Calculated properties

HSE06 run on Ta4CoAl (P4/mcc) (remark: doubtful: it includes the strain energy of another functional's geometry) finished: ΔEf = -0.15 eV/atom
r²SCAN run on ScCuAg4 (R3m) finished: ΔEf = -0.06 eV/atom
PBEsol run on Bi2Sb2SeTe5 (Imm2) finished: ΔEf = -0.05 eV/atom
r²SCAN run on NiTeS (P3m1), 2D form, number of layers: 1 (remark: doubtful: it includes the strain energy of another functional's geometry) finished: ΔEf = -0.17 eV/atom
BLYP run on Sc3Au2Al2Zn2 (Cm) (remark: doubtful: it includes the strain energy of another functional's geometry) finished: ΔEf = -0.62 eV/atom
LDA run on Ti4C2SnPb (P2/m) finished: ΔEf = -0.71 eV/atom
AM05 run on CoRhAs2P2 (Pc) (remark: doubtful: it includes the strain energy of another functional's geometry) finished: ΔEf = -0.54 eV/atom
BEEF-vdW run on In2Ga2Se5Te (Cm), sheet, 1 layer (remark: doubtful: it includes the strain energy of another functional's geometry) finished: ΔEf = -0.40 eV/atom
r²SCAN+D3(BJ) run on MgZnSe2 (Pmn21) (remark: doubtful: it includes the strain energy of another functional's geometry) finished: ΔEf = -1.13 eV/atom
PBEsol+D3(BJ) run on CsKNa10As4 (C2/m) (remark: doubtful: it includes the strain energy of another functional's geometry) finished: ΔEf = -0.39 eV/atom
PBEsol run on Cu4ZrSnS6 (Cm) (remark: doubtful: it relaxed to a cell whose proportions differ from the given one's by over 8%) finished: ΔEf = -0.59 eV/atom
LDA run on Nb3V3IrAu (R3) (remark: doubtful: it includes the strain energy of another functional's geometry) finished: ΔEf = -0.23 eV/atom
LDA run on In2GaAlN2P2 (P1) (remark: doubtful: it includes the strain energy of another functional's geometry) finished: ΔEf = -0.39 eV/atom
PET-OMat-S (machine-learned potential) run on Hf2NbGe2 (P4/mbm) finished: ΔEf = -0.69 eV/atom
SevenNet-l3i5 (machine-learned potential) run on Ca3Mg4 (I4/mmm) finished: ΔEf = -0.03 eV/atom
PET-MAD-S 1.6+D3(BJ) (machine-learned potential) run on Bi2Sb2S3Te3 (P2/m), 2D form, number of layers: 1 finished: ΔEf = -0.24 eV/atom